DFT results

- monoclinic hafnium(IV) oxide, point defect Au_Hf, net spin 0 μB at charge -1 and 1 μB at charge -2: HSE06 + one-dimensional multiphonon theory (remark: the host also self-traps holes; other routes probably dominate; such values missed their lab check badly, and real capture can be far faster) direct nonradiative multiphonon hole capture cross section at T = 300 K, initial charge state -2 2.1e-23 cm², direct nonradiative multiphonon hole capture cross section at T = 150 K, initial charge state -2 2e-24 cm², direct nonradiative multiphonon hole capture cross section at T = 450 K, initial charge state -2 3.2e-22 cm², Cp (300 K, direct multiphonon capture, defect charge q = -2 before capture) 1.4e-16 cm³/s, local Arrhenius activation energy of the cross-section for capturing a hole at charge -2, near 300 K 0.15 eV
- InGaZnO4 (indium gallium zinc oxide) (P2/m), nearest-neighbor V_O–V_Zn pair, with its cations ordered, on the O site with 2 Ga + 2 Zn neighbours at a mean 1.99 Å, net spin 0 μB at charge +2 and 1 μB at charge +1, in a metastable form at charge +1: r²SCAN + one-dimensional multiphonon theory with HSE06 coupling (remark: one charge is never the lowest (negative U); one charge would lose its carrier to a band; from an extrapolated curve; other routes probably dominate; near or past the s-wave limit, so it only shows fast capture; such values missed their lab check badly, and real capture can be far faster) σn (direct multiphonon, 300 K, q = +2) 7.7e-17 cm²
- GaN (gallium mononitride), point defect Ru_Ga, net spin 3 μB at charge 0 and 4 μB at charge -1, in a metastable form at charge 0: r²SCAN + one-dimensional multiphonon theory with HSE06 coupling (remark: a lower electronic state was found; the spin is unsure; the carrier changes its orbital on the way; from an extrapolated curve; other routes probably dominate; such values missed their lab check badly, and real capture can be far faster) direct nonradiative multiphonon hole capture cross section at T = 300 K, initial charge state -1 6.3e-24 cm²
- α-quartz silicon(IV) oxide, point defect Ir_Si, net spin 0 μB at charge +1 and 1 μB at charge 0, in a metastable form at charge 0: r²SCAN + one-dimensional multiphonon theory with HSE06 coupling (remark: such values missed their lab check badly, and real capture can be far faster) direct nonradiative multiphonon hole capture cross section at T = 300 K, initial charge state 0 1.3e-16 cm²